## planar-constrained hexagonal h-AlN with 16.7% of the cations replaced by Mg and 16.7% by Hf, epitaxially strained to the (0001) plane of the wurtzite phase at +1% biaxial strain, single Al₃₂Mg₈Hf₈N₄₈ SQS
HSE06 on r²SCAN+rVV10 geometries results
remark: this method missed its lab check
calculated band gap E_g (counting any defect levels): 1.95 eV